Ba2IrPdO6 in Fm-3m
functional: PBEsol
remark: not the ground state; doubtful
E_f: -1.56 eV per atom

MnZnSn2O6 in R3
functional: BEEF-vdW
E_f: -1.58 eV per atom

Cd2PbSeTe2 in Cm
functional: PET-OMAD-S (machine-learned potential)
E_f: -0.33 eV per atom

BaMgAu2V2O8 in P-3
functional: PBEsol
E_f: -1.99 eV per atom

cadmium telluride in R3m
functional: HSE06
remark: doubtful: it includes the strain energy of another functional's geometry
E_f: -0.60 eV per atom
measured: CdTe (zincblende, F-43m): formation enthalpy = -22.1 kcal/mol, or -0.479 eV/atom

Ti3Ge4Si2 in C222
functional: r2SCAN
E_f: -0.41 eV per atom

NbW3 in P4/mmm
functional: HSE06
E_f: -0.06 eV per atom

lithium zirconium sulfide Li4ZrS4 in I-42m
functional: PBEsol+SOC
E_f: -1.34 eV per atom

BeAg2GeS4 in I-42m
functional: MS1
E_f: -0.40 eV per atom

ordered AlP0.25As0.5Sb0.25 in R3m
functional: PBEsol
E_f: -0.35 eV per atom

SrHfF6 in R-3m
functional: LDA
E_f: -4.02 eV per atom

ordered Cd0.2Zn0.8S0.8Te0.2 in R3m
functional: r2SCAN
E_f: -0.82 eV per atom

ordered Hg0.2Cd0.8S0.2Se0.8 in R3m
functional: LDA
remark: doubtful: it includes the strain energy of another functional's geometry
E_f: -0.47 eV per atom

WNb2Rh3 intermetallic in P4/mmm
functional: r2SCAN
E_f: -0.35 eV per atom

nickel gallium silicide Ni2GaSi in P6_3/mmc
functional: AM05
remark: doubtful: it includes the strain energy of another functional's geometry
E_f: -0.41 eV per atom

Hf4SiC2As in P-6m2
functional: vdW-DF2
E_f: -0.78 eV per atom

V6Mo3ZnW2 in Immm
functional: HSE06
E_f: -0.08 eV per atom

SrMg6In2 intermetallic in P4/mmm
functional: BLYP
E_f: -0.18 eV per atom

lanthanum copper sulfide LaCuS2 in P-42_1m
functional: PBEsol
E_f: -1.37 eV per atom

ZrTiS6 in Pm
functional: optB88-vdW
E_f: -1.39 eV per atom

Ta2VCu intermetallic in P4_2/mmc
functional: r2SCAN
E_f: 0.14 eV per atom

yttrium palladium arsenide YPdAs in F-43m
functional: RPA@r²SCAN
E_f: -1.19 eV per atom

AsGa2PSe6Te2 in P1
functional: PBEsol
E_f: -0.16 eV per atom

scandium gallium aluminum nitride Sc2GaAl3N6 in P3m1
functional: r²SCAN+rVV10
E_f: -1.48 eV per atom